1. hexagonal lanthana, Hf(La)-V(La) pair, charge -3, spin 1/2, about C1 symmetry, nucleus: La with 7 O at 2.39 to 2.74 Å, 3.88 Å from the atom with the most spin: PBEsol on HSE06 geometries (remark: not fully relaxed; probably depends on the cell's size; the isotropic part lacks core polarization) isotropic ¹³⁹La hyperfine coupling a 11.4 MHz, axial ¹³⁹La hyperfine coupling b (A∥ = a + 2b) 7.60 MHz
2. Si(110) with an overlayer of SiO2, Si atom (bonded to 1 O at 1.64 Å and 3 Si at 2.34 to 2.38 Å; 3.2 Å from the defect's centre; 1.0 Å into the Si from the interface) at interstitial H (charge +1; 1.7 Å into the Si from the interface) in a stack: PBEsol ΔSCF on HSE06 geometries (remark: atoms' shifts narrowly missed their lab check; one small model of the interface; the frozen core made Si's shifts 12% too large in test molecules) core-level Si 2p binding-energy shift (relative to the mean line inside the Si without the defect) 1.27 eV, initial-state part of the Si 2p shift (relative to the mean line inside the Si without the defect) 0.94 eV, final-state (screening) part of the Si 2p shift (relative to the mean line inside the Si without the defect) 0.33 eV
3. the reaction Hf(CH3NCH2)(N(CH3)2)2(Cp)* → Hf(N(CH3)2)2(Cp)* + CH3NCH2* on Hf/N-terminated HfN(100): r2SCAN+rVV10//rev-vdW-DF2 (remark: the same calculation in rev-vdW-DF2 missed its lab check; only an estimate, as no saddle converged) activation barrier from the adsorbed reactant 0.92 eV
4. bare TiO2 anatase (101) surface, C atom (bonded to 3 H and C) of intact adsorbed acetic acid, surface coverage 0.86 nm⁻²: HSE06 ΔSCF on r2SCAN+rVV10 geometries core-level C 1s binding energy (from the vacuum level of the adsorbate-free surface, calibrated to one measured line) 291.24 eV
5. monoclinic zirconium dioxide, Ca(Zr)-V(O) pair, charge -1, spin 1/2, on the O site with 3 Zr at a mean 2.09 Å, about C1 symmetry, nucleus: Zr with 6 O at 2.05 to 2.27 Å, 3.48 Å from the atom with the most spin: PBEsol on HSE06 geometries net spin on the atom (in its Voronoi cell) 0.239 electrons
6. dissociation of adsorbed CH3CH(CH3)OH to adsorbed CH3C(CH3)OH and H on Ru(0001) with 2.5 preadsorbed acetylacetonate ligands per nm², 1.59 nm² cell, acac: acetylacetonate: RPBE//rev-vdW-DF2 (remark: the barrier may be too high, as the path starts above the reactants' lowest state; the reactant is unbound in this method, so this means little) activation barrier from the adsorbed reactant 1.23 eV
7. Sr-doped polar orthorhombic HfO2 (Pca2₁) with Sr on 6.25% of cation sites and charge-compensating vacancies on 3.12% of O sites, lattice-matched to the polar phase's (111) plane under +2% biaxial strain, own minimum-energy orientation, cation disorder from a single Hf30Sr2O62 SQS: HSE06 on r2SCAN+rVV10 geometries (remark: not checked against measurements; the polar phase is strongly distorted; the best-oriented polar phase is strongly distorted) energy relative to the polar Pca21 film 0.0 meV per formula unit
8. α-Al2O3 (0001) (hydroxylated, bridging OH: 15.3 nm⁻²), Al atom (in CH2Al; bonded to C, and to 3 O of the surface) of the adsorbed product of the step O-AlMe2* → O-Al(CH2)* + CH4 (earlier: AlMe3 monomer binds at O-H and loses Me as CH4), surface coverage 0.73 nm⁻²: PBEsol ΔSCF on r2SCAN+rVV10 geometries (remark: its lab check passed, but had no case like this; the product may have lower forms) core-level Al 2p3/2 binding-energy shift (relative to the substrate's own line) -0.69 eV
9. Ge(111), with one H on each top Ge atom, etch step (*Ge)3Ge(OCH3) + HCl(g) → (*Ge)2GeCl(OCH3) + *GeH (HCl breaking the Ge-Ge back bond), 1.25 nm² cell: transition-state theory on r2SCAN+rVV10 (remark: this method missed its lab check on barriers) log10 of the rate of crossing the barrier in s⁻¹ (from the gas at 1 Torr, per free site, 25 °C) -21.2, log10 of the rate of crossing the barrier in s⁻¹ (from the gas at 1 Torr, per free site, 250 °C) -10.8, log10 of the rate of crossing the barrier in s⁻¹ (from the gas at 1 Torr, per free site, 600 °C) -5.1, log10 of the rate constant of crossing the barrier in s⁻¹ (from the adsorbed state, 25 °C) -18.5, log10 of the rate constant of crossing the barrier in s⁻¹ (from the adsorbed state, 250 °C) -5.1, log10 of the rate constant of crossing the barrier in s⁻¹ (from the adsorbed state, 600 °C) 2.0
10. GaAs(110) fully covered with Ga-OH and As-H groups (one OH per top Ga, one H per top As), Si atom (in SiH3; bonded to 3 H, and to O of the surface) of the adsorbed product of the step O-H* + SiH3(NiPr2) → O-SiH3* + HNiPr2, surface coverage 0.74 nm⁻²: PBEsol ΔSCF on r2SCAN+rVV10 geometries (remark: its lab check passed, but had no case like this; the surface is metastable, as it has a lower form; the product may have lower forms) core-level Si 2p3/2 binding energy (from the vacuum level of the adsorbate-free surface, calibrated to one measured line) 105.71 eV
11. clean GaN(10-10) slab, surface N atom (bonded to 3 Ga, and to Al of the adsorbate; 0.1 Å above the adsorbate-free surface's top heavy atom) beside intact adsorbed AlMe3, surface coverage 1.01 nm⁻²: r2SCAN ΔSCF on r2SCAN+rVV10 geometries (remark: its lab check passed, but had no case like this; partly dissociated, with a bond stretched by over 18%; at best metastable, as a reacted form is lower) core-level N 1s binding energy (from the vacuum level of the adsorbate-free surface, calibrated to one measured line) 402.17 eV, core-level N 1s binding-energy shift (relative to the substrate's own line) 0.38 eV, initial-state part of the N 1s shift (relative to the substrate's own line) 0.22 eV, final-state (screening) part of the N 1s shift (relative to the substrate's own line) 0.16 eV
12. gaseous GeOF, name: fluorooxogermanium: binary-encounter-Bethe (BEB) theory on G0W0 levels//ωB97X-D3(BJ) (remark: not checked against measurements) total electron-impact ionization cross section at 12 eV 0.0397 Å², total electron-impact ionization cross section at 15 eV 0.511 Å², total electron-impact ionization cross section at 20 eV 1.67 Å², total electron-impact ionization cross section at 30 eV 3.45 Å², total electron-impact ionization cross section at 50 eV 5.13 Å², total electron-impact ionization cross section at 70 eV 5.67 Å²
13. adsorbate-free Co(0001), F atom (in F5W; bonded to W, and to Co of the surface; F-W 1.95 Å, F-surface Co 2.14 Å; one of 2 alike) of the adsorbed product of the step WF6 → WF5* + F*, surface coverage 1.19 nm⁻²: PBEsol ΔSCF on r2SCAN+rVV10 geometries (remark: its lab check passed, but had no case like this; the product may have lower forms) core-level F 1s binding energy (from the Fermi level, calibrated to one measured line) 684.43 eV
14. the reaction Rh(EtCp)(cod)* + O* → Rh(EtCp)* + cyclo[CH(O)CH2CH2CHCHCH2CH2CH]* on Rh(211) precovered with 7.9 O per nm², 1.78 nm² cell, cod: 1,5-cyclooctadiene: RPBE//rev-vdW-DF2 (remark: the layer rearranges into a higher form than its reference, and a lower one may exist; the barrier may be too high, as the path starts above the reactants' lowest state; only an estimate, as no saddle converged) activation barrier from the separately adsorbed reactants 2.51 eV
15. dimerized Si(100) (2×1) with a monolayer of F, one on each dimer atom, C atom (in C2H5O; bonded to 2 H, O and C) of reacted Si(OEt)4 (split into C6H15FO3Si (with F from the slab, with no bond to the surface) and C2H5O (on Si)), surface coverage 0.85 nm⁻²: PBEsol ΔSCF on r2SCAN+rVV10 geometries (remark: its lab check passed, but had no case like this; other products may be lower) core-level C 1s binding energy (from the vacuum level of the adsorbate-free surface, calibrated to one measured line) 291.69 eV
16. gas-phase dissociation AsMe2(NHtBu) → AsMe(NHtBu) + CH3: PBE0-D3(BJ)//ωB97X-D3(BJ) (remark: not checked against measurements) bond dissociation energy at 0 K 2.53 eV
17. gas-phase dissociative ionization e⁻ + SiF3(StBu) → SiF2(StBu)⁺ + F + 2 e⁻: CCSD(T)//ωB97X-D3(BJ) (remark: not checked against measurements) thermochemical threshold energy at 0 K 14.08 eV
18. interstitial In near the interface of amorphous SiO2 on amorphous InGaZnO4 (model 2), 0.6 Å into the amorphous SiO2 from interface 1, bonded to 6 O at charge +3, bonded to 6 O at charge +1: HISS (remark: one site in one model; shallow levels aren't counted; includes a wider rearrangement of the stack) stable charge with the Fermi level at the VBM of amorphous InGaZnO4 3 e, stable charge with the Fermi level at the CBM of amorphous InGaZnO4 1 e
19. initially bare MgO(100), after replacing 11.4 O per nm² by S, 1.41 nm² cell: r2SCAN+rVV10 (remark: a rebuilt layer, which a real surface needn't reach; the slab may be too thin) shift of the vacuum level from the unmodified surface (against the potential deep in the slab) 2.35 eV
20. Nb4N3 in I4/mmm, V on Nb's site, the lowest of the inequivalent sites: PBEsol on r2SCAN geometries magnetic moment of V 0 μB
21. beta-gallium(III) oxide in C2/m, no. 12, Ca(Ga)-Ge(Ga) pair, charge +1, spin 1/2, on the Ga site with 4 O at a mean 1.84 Å and the Ga site with 6 O at a mean 2.00 Å, about C1 symmetry, nucleus: Ga with 6 O at 1.93 to 2.07 Å, 2.07 Å from the atom with the most spin: PBEsol on HSE06 geometries (remark: the isotropic part lacks core polarization) isotropic ⁶⁹Ga hyperfine coupling a -37.6 MHz, axial ⁶⁹Ga hyperfine coupling b (A∥ = a + 2b) -0.30 MHz
22. cleavage of the Si–O bond by aqueous F⁻ in the Si(OH)F2-OSiH3 cluster model of SiO2, 4 additional explicit water molecules, 1 M etchant, associative mechanism: r2SCAN-D4/SMD//B3LYP-D4 (remark: this method missed its lab check) Gibbs energy barrier at 25 °C (largest rise from the reactants or any minimum reached first) 53.2 kJ/mol, log10 of the Eyring rate per bond in s⁻¹ (25 °C, 1 mol/L of etchant) 3.5
23. interstitial H near the interface of amorphous Al2O3 on ZnO(11-20), z = 2.7 Å into a-Al2O3 (z = 0 at interface 1), nearest bonded atoms 1 O at q = +1 and 2 Al at q = -1: DFT (r2SCAN) (remark: one site in one model; one charge is only metastable; not converged with the cell's size; the same calculation in HSE06 missed its lab check) transition level above valence band of ZnO (+1/0) 5.05 eV, transition level above valence band of ZnO (+1/-1) 2.73 eV
24. amorphous In-Zn-O with In:Zn = 1:5, O atom (bonded to 2 In and 1 Zn; 3.64 Å from the defect) at interstitial H (charge +1; as a hydroxyl; nearest metals Zn at 2.3 Å, Zn at 2.4 Å, Zn at 2.8 Å, Zn at 2.8 Å and Zn at 2.8 Å): DFT (r2SCAN) (remark: such values missed their lab check; a learned potential made the glass) quadrupole coupling C_Q of ¹⁷O 5.63 MHz, field-gradient asymmetry η 0.29
25. Mg on Ga's site near the interface of amorphous HfO2 on amorphous InGa3Zn2O8, 0.5 Å into the amorphous InGa3Zn2O8 from interface 2, at a site bonded to 4 O: hybrid DFT (HSE06) (remark: one site in one model) net spin moment (charge state -1) 0.00 μB, length of the Mg atom's shortest bond, to O (charge state -1) 1.985 Å, intrinsic atomic orbital (IAO) charge of the Mg atom (charge state -1) 1.66 e
26. YF3(010) with a single YF3 unit added, reaction Y* + 3 F* + 3 Sn(acac)2(g) → Y(acac)3(g) + 3 SnF(acac)(g) at the added Y atom (originally bonded to 6 F), 1.66 nm² slab cell: r2SCAN+rVV10 (remark: this method missed its lab check on which materials etch) overall reaction energy per atom removed 1.43 eV
27. the reaction Ni(dmap)2* → Ni(dmap)* + dmap* on Al/Ni-terminated NiAl(110) precovered with 11.0 H per nm², 1.64 nm² cell, dmap: 1-dimethylamino-2-propoxide: RPBE//rev-vdW-DF2 (remark: the barrier may be far too high, as the path may not begin at the reactant's lowest pose; the saddle has no imaginary mode on a rigid slab; the surface itself rearranges; a lower path may have been missed; any barrier to entering the layer is left out; DFT didn't follow the whole path) energy of the transition state relative to the gas-phase reactant 0.65 eV
28. reaction Pt(CH3)3(Cp)* → Pt(CH2)(CH3)2(Cp)* + H* on Si-terminated PtSi(011) (axes b < a < c) precovered with 17.7 Pt per nm², slab cell with a surface area of 1.58 nm²: rev-vdW-DF2 (remark: this method missed its lab check on clean surfaces' barriers; the barrier may be far too high, as the path may not begin at the reactant's lowest pose; it binds differently on the clean surface) energy of the transition state less that on the clean surface, both relative to the gas -1.54 eV
29. the aqueous conversion of [Pb(C2H5O7P2)(H2O)3]⁻ (roughly square pyramidal, singlet, ligand bound by 2 phosphoryl O, protonated at alcohol O and phosphoryl O) to [Pb(C2H5O7P2)(H2O)]⁻ (seesaw, singlet, ligand bound by 3 phosphoryl O, protonated at alcohol O and phosphoryl O), balanced by liquid water; ligand, in any protonation state: 1-hydroxyethane-1,1-diphosphonate: PBE0-D3(BJ)/SMD//B3LYP-D4 with no outer waters (remark: not checked against measurements) standard Gibbs energy change at 25 °C -25.0 kJ/mol
30. CH3CH2CH2CH3 adsorbate on Ir(100): rev-vdW-DF2 (remark: this method missed its lab check) adsorption energy (negative if bound) -0.57 eV, formation energy (against CH4(g) and H2(g)) 1.39 eV
31. hydroxylated monoclinic (-111) HfO2 with surface densities of 2.3 × 10¹⁴ cm⁻² terminal OH, 2.3 × 10¹⁴ cm⁻² bridging OH and 2.3 × 10¹⁴ cm⁻² H2O, surface Hf atom (bonded to 6 O, and to F of the adsorbate; 1.9 Å below the adsorbate-free surface's top heavy atom; one of 2 alike) beside reacted NF3 (split into FNO (with O from the slab, with no bond to the surface) and 2 × F (on Hf)), surface coverage 0.76 nm⁻²: PBEsol ΔSCF on r2SCAN+rVV10 geometries (remark: its lab check passed, but had no case like this; other products may be lower; less sure for a transition metal in a compound) core-level Hf 4f7/2 binding-energy shift (relative to the substrate's own line) 0.13 eV
32. molybdenum phosphide (MoP) in P-6m2, no. 187, Si diffusing by the vacancy mechanism, occupying the P lattice site, associated with a missing P atom: RPBE on r2SCAN geometries (remark: the same calculation in r2SCAN missed its lab check) activation energy of diffusion at a fixed vacancy concentration 1.84 eV